First-principles data

Within r2SCAN meta-GGA, PbPdO2 in Imma is found to have a net moment of 0.00 μB per atom.

CuCoF₆ in P321, no. 150 was studied in r2SCAN meta-GGA, where its net moment equals 0.00 μB per atom.

Within r2SCAN meta-GGA, MgCd(SeO₃)₂ in P2₁/c, no. 14 is found to have a net moment of 0.00 μB per atom.

Within r2SCAN meta-GGA, TiWB₂ in Pmc2₁, no. 26 is found to have a net moment of 0.00 μB per atom.